Simulation summary

Crystal	Symmetry	Method	Result
Pt15VSe16	Fmm2	r2SCAN	density 10.13 g/cm³; energy above competing phases 54 meV/atom; cohesive energy 4.46 eV/atom
MgTi4N5	Immm	r2SCAN+rVV10	density 5.01 g/cm³; energy above competing phases 6 meV/atom; cohesive energy 6.42 eV/atom; states at Fermi level 0.29 per eV per atom